Calculated properties

When the gas-phase dissociative ionization e⁻ + TaO(OMe)2 → TaO(OMe)⁺ + OCH3 + 2 e⁻ is calculated with r²SCAN-D4//ωB97X-D3(BJ) (remark: not checked against measurements), the 0 K thermochemical limit for the reaction is 12.10 eV.
When the dissociative attachment process e + SbS2 → S⁻ + SbS in the gas phase is calculated with r²SCAN-D4//ωB97X-D3(BJ) (remark: not checked against measurements), the 0 K thermochemical limit for the reaction is 0.58 eV.
When the gas-phase DEA reaction CF3CH2CF3 + e⁻ → CF3CHCF3⁻ + H (parent molecule: 1,1,1,3,3,3-hexafluoropropane) is calculated with B2GP-PLYP-D3(BJ)//ωB97X-D3(BJ) (remark: not checked against measurements), the 0 K thermochemical limit for the reaction is 1.85 eV.
When the gas-phase ion-pair formation e⁻ + S(OH)(OEt) → S(OH)⁻ + OEt⁺ (rearranged) + e⁻ is calculated with PBE0-D3(BJ)//ωB97X-D3(BJ) (remark: not checked against measurements), the 0 K thermochemical limit for the reaction is 7.52 eV.
We ran CCSD(T)//ωB97X-D3(BJ) on the gas-phase electron-impact dissociative ionization SiH2F + e⁻ → F⁺ + SiH2 + 2e⁻ (remark: not checked against measurements) and found that its 0 K thermochemical limit for the reaction is 22.69 eV.
We ran PBE0-D3(BJ)//ωB97X-D3(BJ) on the gas-phase DEA reaction SiFI3 + e⁻ → SiFI2⁻ + I (remark: not checked against measurements) and found that its 0 K thermochemical limit for the reaction is -0.03 eV.
We ran r²SCAN-D4//ωB97X-D3(BJ) on the gas-phase ion-pair formation e⁻ + CHF2CHF2 → CHF2⁺ + CHF2⁻ + e⁻ (parent molecule: 1,1,2,2-tetrafluoroethane) (remark: not checked against measurements) and found that its 0 K thermochemical limit for the reaction is 11.99 eV.
We ran CCSD(T)//ωB97X-D3(BJ) on the gas-phase electron-impact dissociative ionization BF3(OH2) + e⁻ → F⁺ + BF2(OH2) + 2e⁻ (remark: not checked against measurements) and found that its 0 K thermochemical limit for the reaction is 24.75 eV.
When the gas-phase dissociative ionization e⁻ + InCl(OiPr) → InCl + OiPr⁺ (rearranged) + 2 e⁻ is calculated with B2GP-PLYP-D3(BJ)//ωB97X-D3(BJ) (remark: not checked against measurements), the 0 K thermochemical limit for the reaction is 6.75 eV.
We ran r²SCAN-D4//ωB97X-D3(BJ) on the gas-phase dissociative ionization e⁻ + SnEt2Cl2 → SnEt2Cl + Cl⁺ + 2 e⁻ (remark: not checked against measurements) and found that its 0 K thermochemical limit for the reaction is 17.03 eV.
When the ionizing electron–BH2(CF3) collision producing BH2 + CF3⁺ + 2e in the gas phase is calculated with ωB97M-V//ωB97X-D3(BJ) (remark: not checked against measurements), the 0 K thermochemical limit for the reaction is 13.41 eV.
When the gas-phase dissociative ionization e⁻ + YH(NHMe)2 → YH(NHMe) + NHMe⁺ (rearranged) + 2 e⁻ is calculated with B2GP-PLYP-D3(BJ)//ωB97X-D3(BJ) (remark: not checked against measurements), the 0 K thermochemical limit for the reaction is 9.87 eV.
We ran ωB97M-V//ωB97X-D3(BJ) on the gas-phase dissociative ionization e⁻ + MoEtCl4 → MoEtCl3 + Cl⁺ + 2 e⁻ (remark: not checked against measurements) and found that its 0 K thermochemical limit for the reaction is 15.04 eV.
When the gas-phase dissociative ionization e⁻ + ScOCl → ScCl + O⁺ + 2 e⁻ is calculated with ωB97M-V//ωB97X-D3(BJ) (remark: not checked against measurements; a ground state's spin is unsure; spin-contaminated), the 0 K thermochemical limit for the reaction is 20.69 eV.
We ran ωB97M-V//ωB97X-D3(BJ) on the gas-phase dissociative ionization e⁻ + XeF4 → XeF3⁺ + F + 2 e⁻ (remark: not checked against measurements) and found that its 0 K thermochemical limit for the reaction is 12.95 eV.
When the gas-phase dissociative ionization e⁻ + TeMe(NHMe) → TeMe + NHMe⁺ (rearranged) + 2 e⁻ is calculated with CCSD(T)//ωB97X-D3(BJ) (remark: not checked against measurements), the 0 K thermochemical limit for the reaction is 7.92 eV.
We ran PBE0-D3(BJ)//ωB97X-D3(BJ) on the gas-phase ion-pair formation e⁻ + LaCl3(SMe2) → LaCl2(SMe2)⁺ + Cl⁻ + e⁻ (remark: not checked against measurements) and found that its 0 K thermochemical limit for the reaction is 7.04 eV.
We ran B2GP-PLYP-D3(BJ)//ωB97X-D3(BJ) on the gas-phase electron–GeO(OH) collision process yielding the Ge(OH)⁺ fragment ion, a neutral O atom and 2 free electrons (remark: not checked against measurements) and found that its 0 K thermochemical limit for the reaction is 10.75 eV.
We ran PBE0-D3(BJ)//ωB97X-D3(BJ) on the gas-phase electron-impact dissociative ionization RuCl(CO) + e⁻ → Cl⁺ + Ru(CO) + 2e⁻ (remark: not checked against measurements; a ground state's spin is unsure) and found that its 0 K thermochemical limit for the reaction is 16.57 eV.
We ran CCSD(T)//ωB97X-D3(BJ) on the gas-phase ion-pair formation e⁻ + AlCl(OtBu) → AlCl⁻ + OtBu⁺ (rearranged) + e⁻ (remark: not checked against measurements) and found that its 0 K thermochemical limit for the reaction is 8.74 eV.
When the gas-phase dissociative electron attachment e⁻ + TaCl5(NMe3) → TaCl4(NMe3)⁻ + Cl is calculated with r²SCAN-D4//ωB97X-D3(BJ) (remark: not checked against measurements), the 0 K thermochemical limit for the reaction is 2.26 eV.
When dissociative electron capture by PO(OH)2 in the gas phase giving PO(OH) + OH⁻ is calculated with CCSD(T)//ωB97X-D3(BJ) (remark: not checked against measurements), the 0 K thermochemical limit for the reaction is 0.55 eV.
We ran r²SCAN-D4//ωB97X-D3(BJ) on the gas-phase dissociative electron attachment e⁻ + GeCl2(NMe2) → GeCl2 + NMe2⁻ (remark: not checked against measurements) and found that its 0 K thermochemical limit for the reaction is 0.86 eV.
When the gas-phase dissociative ionization e⁻ + Zn(CH2tBu)Cl → Zn(CH2tBu) + Cl⁺ + 2 e⁻ is calculated with PBE0-D3(BJ)//ωB97X-D3(BJ) (remark: not checked against measurements), the 0 K thermochemical limit for the reaction is 17.58 eV.